DFT results

When AgSrBa2 (space group P4mm, #99) is calculated with PBEsol, the near-Fermi-level density of states (DOS, window half-width ≈ 0.2 eV) is 1.005 states/eV per atom, the average vF is 3.044 10⁵ m/s, the Hill shear modulus is 9.55 GPa, the Hill-averaged Young's modulus is 23.86 GPa, the elastic constant C11 is 35.23 GPa and the elastic constant C12 is 5.51 GPa.
We ran r²SCAN on Mo2Ta3Nb4 (space group P-3m1, #164) and found that its near-Fermi-level density of states (DOS, window half-width ≈ 0.2 eV) is 0.993 states/eV per atom.
We ran LDA on AlV (space group Cmcm, #63) and found that its near-Fermi-level density of states (DOS, window half-width ≈ 0.2 eV) is 0.684 states/eV per atom and its average vF is 2.999 10⁵ m/s.
We ran r2SCAN+SOC on PdMoHf2 (space group P4/mmm, #123) and found that its near-Fermi-level density of states (DOS, window half-width ≈ 0.2 eV) is 0.662 states/eV per atom and its average vF is 4.092 10⁵ m/s.
When ordered Mg0.25Hg0.75O (space group I4/mmm, #139) is calculated with MGGAC, the near-Fermi-level density of states (DOS, window half-width ≈ 0.2 eV) is 0.072 states/eV per atom.
When fcc elemental silver is calculated with LDA, the near-Fermi-level density of states (DOS, window half-width ≈ 0.2 eV) is 0.255 states/eV per atom, the average vF is 14.39 10⁵ m/s, the Drude plasma energy ħω_p averaged over directions is 9.365 eV and the directionally averaged resistivity–mean free path product is 8.161 10⁻¹⁶ Ω m². Measurements on it find a plasma energy of 9.1 eV (Drude model parameter).
We ran HSE06 on BaSrCu3O5 (space group Amm2) (-3% biaxial strain in the (001) plane, other dimensions held) and found that its near-Fermi-level density of states (DOS, window half-width ≈ 0.2 eV) is 0.236 states/eV per atom, its E_strain is 18.13 meV per atom and its mean in-plane stress (negative in compression) is -7.370 GPa.
We ran HSE06 on Ga2Zn2Y (space group I4/mmm, #139) (under 4.5 GPa) and found that its near-Fermi-level density of states (DOS, window half-width ≈ 0.2 eV) is 0.153 states/eV per atom.
When SrAu2 (space group Fd-3m) is calculated with revTPSS, the near-Fermi-level density of states (DOS, window half-width ≈ 0.2 eV) is 0.670 states/eV per atom.
When 2H-niobium disulphide (+2.4% (0001) biaxial strain, out-of-plane dimension fixed) is calculated with BEEF-vdW, the near-Fermi-level density of states (DOS, window half-width ≈ 0.2 eV) is 1.042 states/eV per atom, the E_strain is 15.19 meV per atom and the mean in-plane stress (negative in compression) is 4.748 GPa.
We ran BEEF-vdW on Ta3S2 (space group I4/mmm, #139) and found that its near-Fermi-level density of states (DOS, window half-width ≈ 0.2 eV) is 0.443 states/eV per atom.
When PbIrScMg (space group F-43m, #216) is calculated with LDA (remark: doubtful: the result may owe much to the strain of another method's geometry), the near-Fermi-level density of states (DOS, window half-width ≈ 0.2 eV) is 0.143 states/eV per atom.
When Sn2InCuBa (space group Imm2, #44) is calculated with GAM, the near-Fermi-level density of states (DOS, window half-width ≈ 0.2 eV) is 0.332 states/eV per atom.
When Al2Ni3ZnHf2 (space group P-4m2, #115) is calculated with HSE06, the near-Fermi-level density of states (DOS, window half-width ≈ 0.2 eV) is 0.349 states/eV per atom.
We ran SCAN on VZrHfN3 (space group P3m1, #156) (keeping the HfZrTiN3 lattice) and found that its near-Fermi-level density of states (DOS, window half-width ≈ 0.2 eV) is 0.509 states/eV per atom.
When La3PAs2 (space group Immm, #71) is calculated with MS1, the near-Fermi-level density of states (DOS, window half-width ≈ 0.2 eV) is 0.043 states/eV per atom.